Calculated properties

## Hf2S3Se2Sn2Te3 in No. 6
r2SCAN+rVV10 results
remark: doubtful: it includes the strain energy of another functional's geometry
Hf2Sn2S3Se5–Hf2Sn2S3Te5 mixing energy (Pm endmembers as reference): 8.569 meV/atom